DFT results

Q: What does HSE06 give for fluorine replacing oxygen (F_O) (site 1 of 3) in Co5Ba5O14 (P-3m1, No. 164) (1 in 14)?
A: The theoretical maximum bandgap in the neighbourhood of the Fermi energy is 1.978 eV, the theoretical HOMO-LUMO gap is 1.978 eV, the total spin moment ms of the cell is 10 μB and the maximum local spin moment is 3.099 μB.

Q: What does rVV10 give for a sheet of SnKFBr2 (P21/m, No. 11) (1 layer)?
A: The valence band maximum below the vacuum level is 6.0 eV.

Q: What does r²SCAN+rVV10 give for the (100) Si7C surface (I-42m, No. 121) (7.8 Å film)?
A: The surface energy σ is 2.0 J/m^2.

Q: What does WC give for gallium replacing silicon (Ga_Si) in Ru2GdSi2 (I4/mmm, No. 139) (25% Ga)?
A: The N(E) within ~0.4 eV of EF is 0.576 states/eV per atom, the spin polarisation of the electronic states near the Fermi level is -5.50 %, the total spin moment ms of the cell is 14.4 μB and the maximum local spin moment is 6.987 μB.

Task: estimate the HSE06 result for the (100) Zn3Cd2S3Se2 surface (Imm2, No. 44) (7.9 Å film).
Answer: theoretical Eg^dir 2.767 eV

Q: What does PBEsol give for Hf2S2TeSe (Imm2)?
A: The cell volume per atom is 25 Å^3/atom.

Task: estimate the PBEsol result for LaPd3Ge (Imma).
Answer: theoretical band gap 0.0 eV

Task: estimate the PBEsol result for Pd substituting for Ni in Fe2IrCo2NiGa2 (P-4m2) (1 in 4).
Answer: lattice parameter a 4.099 angstrom, c-axis length 5.740 angstrom, mean dopant-site bond length (CN = 12) 2.652 angstrom and per-atom volume change ΔV/V0 1.570 %

Q: What does r²SCAN give for Pb substituting for Mg (site 1 of 2) in Mg2La (P63/mmc) (1 in 24)?
A: The N(E) within ~0.4 eV of EF is 0.957 states/eV per atom.

Q: What does PBEsol give for YCu3Al2 (Cmcm)?
A: The N(E) within ~0.4 eV of EF is 0.427 states/eV per atom.

Q: What does r²SCAN give for a neutral Bi interstitial in Ba4BiSe2 (I41/amd) (28-atom cell)?
A: The displacement d_max of the most displaced host atom is 3.629 angstrom.

Task: estimate the HSE06 result for the neutral chromium vacancy (V_Cr) (site 2 of 3) in Cr5KSe8 (C2/m, No. 12) (28-atom cell) (remark: doubtful: the moment doesn't fit the electron count, so bands are partly filled on this k-mesh).
Answer: theoretical HOMO-LUMO gap 0.000 eV, total spin moment ms of the cell 25 μB and maximum local spin moment 3.210 μB